We ran rev-vdW-DF2 on the conversion of adsorbed CH₃C(C)CHC(CH₃)CH₂O and adsorbed oxygen into adsorbed CH₃C(C)CHC(CH₃)CHO and adsorbed OH on Ru(101̄1) (remark: not checked against measurements) and found that its reaction energy (each species adsorbed separately) is -0.20 eV.
When the reaction Me-amd* + O* → CH3NC(CH3)NCH2* + OH* on Rh(111) (Me-amd: N,N'-dimethylacetamidinate) is calculated with rev-vdW-DF2 (remark: not checked against measurements), the reaction energy (each species adsorbed separately) is -0.10 eV.